Calculated properties

SiN:H (Si-rich, amorphous, H content 13 at.%, model Si52N56H16), reaction Si-H + NH3 → Si-NH2 + H2 of one molecule with one Si-H bond, at one 1.49 Å bond picked for a low product, with the attacked Si bonded to 1 H, 2 N and 1 Si, and the leaving H to 1 Si, with the molecule beside it, before it reacts | r²SCAN+rVV10 (remark: the glass is a bond-switching model) | internuclear distance r between the attacked silicon and the leaving hydrogen 1.50 angstrom | interatomic distance from the attacked Si center to the N of the reacting molecule 3.61 angstrom | distance between the N of the molecule and the transferred H 1.02 angstrom | leaving-H to transferred-H distance 1.92 angstrom